{"compound": "c-boron nitride", "system": "H interstitial, charge 0, spin 1/2, about C3v symmetry, nucleus: B with 1 H at 1.31 Å and 3 N at 1.51 Å, with the most spin", "method": "DD-PBE0 on HSE06 geometries", "isotropic ¹¹B hyperfine coupling constant [MHz]": 60.6, "dipolar hyperfine coupling T of ¹¹B (A∥ = a_iso + 2T) [MHz]": 47.8, "boron-11 quadrupole coupling constant (QCC) [MHz]": -0.72, "Voronoi spin population of the atom [electrons]": 0.387}